Boltzmann equation in r2SCAN+U run on Cu2CoSiO5 in #15, temperature: 300 (remark: without scattering by spins) finished: Tr(κph)/3 at 300 K from the phonon Boltzmann equation at the r2SCAN+U level = 1.84 W/mK, lattice thermal conductivity along the least conductive direction at 300 K (r2SCAN+U) = 1.30 W/mK, κL,max/κL,min (r2SCAN+U, 300 K) = 2.02
Boltzmann equation in r2SCAN+U run on NiAsO3 in #162, temperature: 300 (remark: without scattering by spins) finished: Tr(κph)/3 at 300 K from the phonon Boltzmann equation at the r2SCAN+U level = 19.08 W/mK, κ_lat along the lowest-conductivity axis (T = 300 K, BTE, r²SCAN+U) = 14.74 W/mK, κL,max/κL,min at 300 K from the r²SCAN+U phonon BTE = 1.44
Boltzmann equation in r2SCAN+U run on CaCu2V2O8 in #2, temperature: 300 (remark: without scattering by spins) finished: Tr(κph)/3 at 300 K from the phonon Boltzmann equation at the r2SCAN+U level = 1.90 W/mK, lattice thermal conductivity along the least conductive direction at 300 K (r2SCAN+U) = 1.52 W/mK, κL,max/κL,min (r2SCAN+U, 300 K) = 1.56
Boltzmann equation in r2SCAN+U run on MnZrO3 in #148, temperature: 300 (remark: without scattering by spins) finished: Tr(κph)/3 at 300 K from the phonon Boltzmann equation at the r2SCAN+U level = 6.50 W/mK, lattice thermal conductivity along the least conductive direction at 300 K (r2SCAN+U) = 5.83 W/mK, κL,max/κL,min (r2SCAN+U, 300 K) = 1.17